First-principles data

LDA on r2SCAN geometries run on zinc(II) selenide in No. 216, γ-line for a rigid shift of 1/2[1-10] on the (111) plane, shuffle set, 3% compressive strain normal to the slip plane, including work against the constant normal stress (remark: not checked against measurements) finished: unstable stacking-fault energy, relaxed only along the normal = 852 mJ/m²
rev-vdW-DF2 run on the reaction CHC* → C2* + H* on Mo/N-terminated β-Mo2N(001) finished: C-H separation at the saddle point for the dissociating bond = 1.62 Å, magnitude of the imaginary vibrational wavenumber at the saddle point, slab kept rigid = 855 cm-1, net Bader charge of the adsorbate at the transition state = -1.25 e, zero-point vibrational energy correction to the forward reaction barrier = -0.11 eV
harmonic transition-state theory on RPBE//rev-vdW-DF2 run on the reaction Mo(N(CH3)2)4* → Mo(CH3NCH2)(N(CH3)2)3* + H* on Mo(110) finished: 200 °C forward rate constant, log10(k/s⁻¹) = 12.0, 300 °C forward rate constant, log10(k/s⁻¹) = 12.1, 400 °C forward rate constant, log10(k/s⁻¹) = 12.3, log10 of the backward rate constant in site⁻¹ s⁻¹ at 300 °C and unit coverages = 0.9, log10 of the fraction of gas-phase collisions with the surface that lead to reaction at 300 °C = -5.9
transition-state theory on rev-vdW-DF2//r2SCAN+rVV10 run on amorphous SiO2 with 4.1 OH per 100 Å² of surface, reaction Ru(tmm)(CO)3 → Ru(tmm)(CO)2* + CO (Ru(tmm)(CO)3 = tricarbonyl(trimethylenemethane)ruthenium) at a full inhibitor layer of acetic acid (bound by AcOH + OH* → C2H3O2* + H2O; 3.4 per nm²), less one molecule per cell,, 1.45 nm² surface unit cell, gas-phase pressure of 10 Pa (remark: not checked against measurements; one patch of a glass that a learned potential made; the slab has a lower form; with estimated vibrations) finished: log10 of the forward rate constant from the adsorbed state (s⁻¹) at 250 °C = -5.0
r2SCAN+rVV10 run on In-doped wurtzite Al0.75Sc0.25N with In on 2.08% of cation sites, zero stress, one Al35Sc12InN48 special quasirandom structure (SQS) (remark: this method missed its lab check) finished: high-frequency relative permittivity ε_∞ perpendicular to c = 4.84, electronic dielectric constant along [0001] = 5.05
r2SCAN-D4//ωB97X-D3(BJ) run on gas-phase dissociation CuCp(NCMe) → CuCp + MeCN, NCMe: acetonitrile (remark: not checked against measurements) finished: bond strength (BDE, 0 K) = 1.92 eV
DD-r2SCAN + one-dimensional multiphonon theory with HSE06 coupling run on hafnium orthosilicate in No. 141, vacant Hf site (Vac_{Hf}), total magnetic moment 2 μB for q = +2 and 1 μB for q = +1, metastable configuration at q = +1 (remark: from an extrapolated curve; such values missed their lab check badly, and real capture can be far faster) finished: direct multiphonon-emission cross section for valence-band hole capture at room temperature, q = +1 = 1.5e-18 cm²
transition-state theory on ωB97M-V//r2SCAN+rVV10 run on Si0.5Ge0.5(100)(2×1) at 1 ML H coverage (one H on each dimer atom), reaction Si-H* + Ge2H6 → Si-GeH2(GeH3)* + H2, 1.22 nm² surface unit cell, gas-phase pressure of 10 Pa (remark: r2SCAN+rVV10 missed its lab check on sticking probabilities; one random arrangement of the alloy; with estimated vibrations) finished: log10(r_net / s⁻¹) per site at 150 °C, competing reactions neglected = -24.3, log10(r_net / s⁻¹) per site at 250 °C, competing reactions neglected = -19.5, log10(r_net / s⁻¹) per site at 350 °C, competing reactions neglected = -16.2, log10(r_net / s⁻¹) per site at 450 °C, competing reactions neglected = -13.8
hybrid DFT (HSE06) run on zinc-blende InP in F-43m, Sb on In's site finished: zero-phonon energy for hole capture at a centre of charge +1 = 0.85 eV, structural relaxation energy after a defect of charge +1 captures a hole = 0.31 eV, average phonon energy for hole capture in charge state +1 = 32 meV, lower bound on the Huang–Rhys factor S for hole capture in charge state +1 = 9.8, classical barrier ΔE_b for non-radiative hole capture in the +1 charge state = 0.24 eV, luminescence peak if a centre of charge +1 captures a hole radiatively = 0.54 eV
HSE06 (partly with r2SCAN force constants) + T-matrix and Boltzmann transport run on indium gallium zinc oxide in No. 160, W-for-Zn substitution (W_{Zn}), ordered model, q = +4, n_def = 1×10²⁰ cm⁻³, without phonon-carrier scattering (remark: the same calculation in r2SCAN missed its lab check on dopants that give free carriers; the defect's scattering is probably a little low; the real, disordered material conducts heat much less well) finished: mean phonon scattering rate at 0.5 THz due solely to defect-induced IFC changes = 0.10 ns⁻¹, mean phonon scattering rate at 1 THz due solely to defect-induced IFC changes = 1.6 ns⁻¹, mean phonon scattering rate at 1.5 THz due solely to defect-induced IFC changes = 10 ns⁻¹, mean phonon scattering rate at 2 THz due solely to defect-induced IFC changes = 64 ns⁻¹, mean phonon scattering rate at 3 THz due solely to defect-induced IFC changes = 100 ns⁻¹, mean phonon scattering rate at 4 THz due solely to defect-induced IFC changes = 140 ns⁻¹
rev-vdW-DF2//r2SCAN+rVV10 run on InF3(01-12) slab, reaction In* + F* + SiCl4(g) → InCl* + SiFCl3(g) at a top In atom (originally bonded to 6 F), 1.17 nm² surface cell (remark: not checked against measurements) finished: reaction energy of ligand uptake = -0.83 eV
hybrid DFT (HSE06) run on nitrogen dangling bond with two Si back-bond neighbors near the interface between nitrided SiO2 and Si(001), 1.9 Å into the amorphous SiO2 from interface 2, total charge -1, reaction: N-H → bare N + H in a nearby bond (remark: one path at one site in one model; not checked against measurements) finished: energy of the transition state relative to the neutral passivated site alone and an electron at the conduction edge of Si = 3.56 eV
HISS run on monoclinic hafnia in No. 14, vanadium-for-Hf substitution, net magnetization 0 μB (q = +1), 1 μB (q = 0) (remark: such values missed their lab check) finished: Franck–Condon shift d_FC in charge state +1, from the geometry of charge state 0 = 1.13 eV, Huang–Rhys factor S for relaxation in charge state +1 from the geometry of charge state 0 = 31, ħΩ (charge +1, +1/0 configuration coordinate) = 31 meV, Franck–Condon shift d_FC in charge state 0, from the geometry of charge state +1 = 1.34 eV, Huang–Rhys factor S for relaxation in charge state 0 from the geometry of charge state +1 = 41, ħΩ (charge 0, +1/0 configuration coordinate) = 28 meV
r2SCAN+rVV10 run on NH2/Si(110):H, with each top-layer Si bonded to a single H, molecular adsorption, coverage 0.80 nm⁻² (remark: at best metastable, as a reacted form is lower in r2SCAN+rVV10; a bond of the surface opens) finished: net Bader charge of the adsorbate = -0.74 e, E_vac(after adsorption) − E_vac(before adsorption) = -0.21 eV, adsorbate magnetic moment, Hirshfeld spin analysis, magnitude = 0.14 Bohr magnetons
optB88-vdW//rev-vdW-DF2 run on Si(CH3)2(OC(CH3)(CHC(CH3)(O))) adsorbed on Ir(111) (remark: the same calculation in rev-vdW-DF2 missed its lab check) finished: formation energy with CH4(g), H2O(g), SiH4(g) and H2(g) as reference species = 2.34 eV
BEEF-vdW + harmonic transition-state theory on rescaled rev-vdW-DF2 geometries and vibrations run on outward hopping of atomic H at the Pd(100) facet, H_sub → H_ads without quantum tunneling, 1.6 atoms nm⁻², minimum-energy sites, subsurface site taken within the first 2.15 Å finished: decimal logarithm of the rate constant k in reciprocal seconds at 200 °C = 12.8, decimal logarithm of the rate constant k in reciprocal seconds at 300 °C = 12.9, decimal logarithm of the rate constant k in reciprocal seconds at 400 °C = 13.0